First-principles data

SiS2 (space group P4/nmm) was studied in r2SCAN, where its shear elastic modulus equals 5 GPa and its E equals 13 GPa.